Crystal & System & Theory & Remark & Nearest-neighbor distance of Rb [Å] \\
\hline
interstitial Rb in organosilicate glass (SiCOH) with a CH3/Si ratio of 2/3 & charge state +1, averaged over the lowest-energy site in each cell & r2SCAN meta-GGA & this method missed its lab check; the glass is a bond-switching model & 2.85 \\